First-principles data

r2SCAN gives NiCuZnAl (F-43m) a volume of 12.1 Å³/atom.
HSE06+D3(BJ) gives monoclinic Hf2TiS5Se (Cm) a volume of 20.6 Å³/atom.
r2SCAN gives rhombohedral B4PNSb2 (R3m) a density of 5.060 g/cm³, a mean distance to the nearest neighbour of 1.914 Å, a lattice constant a of 3.385 Å, a lattice constant c of 32.92 Å and a mean distance from the N site to its 4 nearest neighbours of 1.895 Å.
PET-OMat-S (machine-learned potential) gives Ni4GaAs3 (P-6m2) a shear modulus (Hill average) of 41.00 GPa, a Young's modulus (Hill average) of 111.7 GPa, an elastic constant C11 of 171.0 GPa, an elastic constant C12 of 123.6 GPa, an elastic constant C13 of 106.0 GPa and an elastic constant C33 of 202.4 GPa.
GFN1-xTB (tight binding) predicts that triclinic SnC7Si4 (P1) has a density of states within about 0.4 eV of the Fermi level of 0.208 states/eV per atom, a shear modulus (Hill average) of 32.74 GPa, a Young's modulus (Hill average) of 89.81 GPa, a Poisson's ratio (Hill average) of 0.372, a longitudinal speed of sound in a polycrystal of 6.924 km/s and a transverse speed of sound in a polycrystal of 3.128 km/s.
HSE06 predicts that trigonal intermetallic In5Cu (P-3m1) (remark: without LO-TO splitting) has a highest zone-center phonon of 165 cm-1.
HSE06 gives tetragonal In2Ga3As5 (indium gallium arsenide) (I-4m2) a calculated smallest direct gap of 0.779 eV. In the lab, Ga0.6In0.4As (alloy, F-43m) shows a band gap of 0.9 eV (polycrystal, direct, n-type, extrapolated to 0 K, optical absorption).
HSE06 gives monoclinic In4Al2NP5 (Pm) a calculated smallest direct gap of 0.445 eV and a hole mass (harmonic mean over directions) of 0.217 m_e.
RPA@r2SCAN gives trigonal In2Te (indium telluride) (P-3m1) a formation energy of -0.23 eV/atom. Measurements on In2Te (phase not stated) find a formation enthalpy of -0.275 eV/atom (298 K).
PBEsol gives kesterite-type CZGS (under biaxial strain of +1% in the (100) plane) an energy relative to the unstrained cell of 1.134 meV/atom and a mean in-plane stress, positive in tension of 0.994 GPa.
r2SCAN gives trigonal intermetallic InGa5Bi6 (P3m1) (under biaxial strain of -3% in the (0001) plane) (remark: doubtful: differences from other cells or methods may come from unequal k-meshes, smearings or other settings; without LO-TO splitting) a highest zone-center phonon of 189 cm-1.
PBEsol gives tetragonal RbHgP (rubidium mercury phosphide) (P4/nmm) a calculated band gap of 0.00 eV.